Calculations on a (01-15)-oriented surface of Pt3Au2 [R-3m] with DFT-r2SCAN yield an E_vac − EF of 5.5 eV.
Calculations on S [R-3] with r2SCAN+rVV10 yield a total magnetic moment per atom of 0.0 Bohr magnetons per atom.
With DFT-r2SCAN, we obtain for Mg2Pd2Ga [C2/c] a formation energy per atom of -0.6 eV atom⁻¹.
With r2SCAN's bands fitted to HSE06's (with spin-orbit coupling), we obtain for Bi3ScO6 [R-3] an Eg of the adopted band structure in HSE06 with spin-orbit interaction of 3.14 eV.